Calculated properties

formula & space group & case & functional & remark & result \\
\hline
B2 IrAl & Pm-3m & V substituting for Ir, 1 in 16 & DFT-HSE06 & - & N(E) within ~0.4 eV of E_F 0.099 states/eV per atom; spin polarization P close to the Fermi level -2.90 %; total spin magnetic moment of the cell 2.871 μ_B; maximum site-projected spin moment 2.419 μ_B \\
antiperovskite MgCo3C & Pm-3m & Pb substituting for Mg, 1 in 8 & optPBE-vdW & doubtful & N(E) within ~0.4 eV of E_F 0.893 states/eV per atom; total spin magnetic moment of the cell 6.477 μ_B \\
β-MoB & - & - & AM05 & - & N(E) within ~0.4 eV of E_F 0.442 states/eV per atom \\
AlB3N3As & Pm, #6 & - & DFT (LDA) & - & N(E) within ~0.4 eV of E_F 0.161 states/eV per atom \\